Calculated properties

[r2SCAN+rVV10] film of ZnCN2(100) (I-42d) on MnPS3(001) (C2/m): work of separation = 0.29 J/m², shortest distance across = 2.52 Å, interface dipole = 0.90 eV
[r2SCAN+rVV10] film of ScPt3(100) (Pm-3m) on InGaSb2(001) (P-4m2) [zincblende (100)] (remark: this method failed a lab check: work of separation): work of separation = 2.90 J/m²
[DFT-r2SCAN] Ge with a MgO overlayer (remark: a learned potential made the glass; this method failed its lab check): insulator density = 2.906 g/cm³, insulator's optical permittivity = 2.899
[r2SCAN+rVV10] Pd(001)–SrHfO3(001) (orthorhombic perovskite type) interface: spacing = 1.91 Å
[r2SCAN+rVV10 with HSE06 band edges] ZrC(100) (Fm-3m)/Ba2NF(0001) (R-3m) Schottky contact (remark: this method failed a lab check: a barrier's change between two metals on one substrate): electron barrier = 1.25 eV, hole barrier = 0.59 eV
[DFT-r2SCAN] GaN with a Zn0.6Al0.4O1.2 overlayer (remark: a learned potential made the glass): insulator density = 4.020 g/cm³, insulator's optical permittivity = 3.100
[DFT-r2SCAN] Si(001)/NiSi(212) heterointerface with As atoms occupying Si sites, 1.69×10¹⁴ cm⁻² (remark: a nearly equal site gives another shift; an idealized interface; this method failed its lab check): shift of the electron barrier (doped less clean) = -0.31 eV
[r2SCAN+rVV10] film of GeS(100) (Pnma) on LaN(100) (Fm-3m): work of separation = 0.95 J/m², shortest distance across = 1.89 Å, interface dipole = 1.90 eV